Calculated properties

Formula & Space group & Case & Theory & Result & experiment \\
\hline
hexagonal WC & - & - & r2SCAN & density 15.61 g/cm³; energy above competing phases -172 meV/atom; cohesive energy 7.97 eV/atom; states at Fermi level 0.14 per eV per atom & density = 15.7 g/cm³ (pore-free), cohesive energy = 376 kcal/mol \\
Sc$_2$HfN$_3$ & C2/m, No. 12 & - & r2SCAN & density 7.52 g/cm³; energy above competing phases -3 meV/atom; cohesive energy 6.96 eV/atom; states at Fermi level 0.17 per eV per atom & - \\
Mg32MnPt16Sn15 & Fmm2 & - & r2SCAN & density 7.66 g/cm³; energy above competing phases 18 meV/atom; cohesive energy 3.69 eV/atom; states at Fermi level 0.16 per eV per atom & - \\
Mn$_4$FeC$_2$ & C2, No. 5 & - & r2SCAN & density 6.97 g/cm³; energy above competing phases 104 meV/atom; cohesive energy 4.65 eV/atom; states at Fermi level 0.50 per eV per atom & - \\
Nb$_6$Pd$_7$ & R-3m, No. 166 & nonmagnetic calculation & r2SCAN & density 10.16 g/cm³; cohesive energy 5.33 eV/atom; states at Fermi level 1.111 per eV per atom & - \\
ScNi4Sb2 & P42/mnm & - & r2SCAN & density 8.14 g/cm³; energy above competing phases 129 meV/atom; cohesive energy 4.33 eV/atom; states at Fermi level 0.57 per eV per atom & - \\
EuGaGe & P6$_3$/mmc, No. 194 & - & r2SCAN & density 7.04 g/cm³; energy above competing phases -47 meV/atom; cohesive energy 3.67 eV/atom; states at Fermi level 0.53 per eV per atom & - \\
Bi15AuGe16Te48 & C2 & - & r²SCAN+rVV10 & density 6.51 g/cm³; energy above competing phases 11 meV/atom; cohesive energy 3.01 eV/atom & - \\
BaLaAgSe$_3$ & Cmcm, No. 63 & - & r²SCAN+rVV10 & density 6.01 g/cm³; energy above competing phases -30 meV/atom; cohesive energy 4.82 eV/atom & - \\
MgAu7 & Fm-3m & - & r²SCAN+rVV10 & density 16.96 g/cm³; energy above competing phases 30 meV/atom; cohesive energy 3.74 eV/atom; states at Fermi level 0.31 per eV per atom & - \\
ordered Mg$_{0.25}$Hg$_{0.75}$S & I-42m, No. 121 & - & r2SCAN & density 6.25 g/cm³; energy above competing phases 38 meV/atom; cohesive energy 2.41 eV/atom & - \\
V$_4$Ni$_2$N & Fd-3m, No. 227 & - & r2SCAN & density 7.10 g/cm³; energy above competing phases -33 meV/atom; cohesive energy 5.30 eV/atom; states at Fermi level 0.63 per eV per atom & - \\
V$_3$Mn$_2$Ru & P-3m1, No. 164 & - & r2SCAN & density 7.47 g/cm³; cohesive energy 4.72 eV/atom; states at Fermi level 0.536 per eV per atom & - \\
Sc$_2$AsS & R-3m, No. 166 & - & r²SCAN+rVV10 & density 4.31 g/cm³; energy above competing phases 6 meV/atom; cohesive energy 5.54 eV/atom; states at Fermi level 0.37 per eV per atom & - \\
Nb & - & - & PBEsol & density 8.82 g/cm³; energy above competing phases 0 meV/atom; states at Fermi level 1.44 per eV per atom & density = 8.57 g/cm³ (at STP) \\
Ir3Si & I4/mcm & - & r2SCAN & density 18.32 g/cm³; energy above competing phases 28 meV/atom; cohesive energy 6.88 eV/atom; states at Fermi level 0.58 per eV per atom & density = 18.511 g/cm³ (X-ray) \\
Zn$_2$BeO$_3$ & Cmc2$_1$, No. 36 & - & r²SCAN+rVV10 & density 5.30 g/cm³; energy above competing phases 16 meV/atom; cohesive energy 4.71 eV/atom & - \\
WMoO4 & Cmmm & - & r²SCAN+U & density 8.08 g/cm³; energy above competing phases -52 meV/atom & - \\
YSc$_2$Rh & Pnma, No. 62 & - & r2SCAN & density 5.03 g/cm³; energy above competing phases 23 meV/atom; cohesive energy 4.93 eV/atom; states at Fermi level 0.93 per eV per atom & - \\
YZr5N6 & C2/m & - & r2SCAN & density 7.02 g/cm³; energy above competing phases 22 meV/atom; cohesive energy 7.04 eV/atom; states at Fermi level 0.31 per eV per atom & - \\
BiWSbO$_6$ & C2, No. 5 & - & r2SCAN & density 7.97 g/cm³; energy above competing phases 13 meV/atom; cohesive energy 5.14 eV/atom & - \\
Hf$_2$CuGe$_2$ & C2/m, No. 12 & - & r2SCAN & density 11.25 g/cm³; energy above competing phases 21 meV/atom; cohesive energy 5.46 eV/atom; states at Fermi level 0.37 per eV per atom & - \\
Y$_2$Cu$_2$Ge$_3$ & Cmcm, No. 63 & - & r2SCAN & density 6.83 g/cm³; energy above competing phases 12 meV/atom; cohesive energy 4.63 eV/atom; states at Fermi level 0.22 per eV per atom & - \\
Ti$_3$Si & P4$_2$/n, No. 86 & - & r2SCAN & density 4.35 g/cm³; energy above competing phases 8 meV/atom; cohesive energy 5.21 eV/atom; states at Fermi level 0.69 per eV per atom & - \\